We ran SOGGA on the (11-20) surface plane of La2RhAs2 [P63/mmc] (t_film = 8.5 Å) and found that its calculated band gap is 0.0 eV.
When the (110) surface plane of MnFe2Ge [F-43m] (t_film = 7.9 Å) is calculated with DFT-LDA, the calculated band gap is 0.0 eV.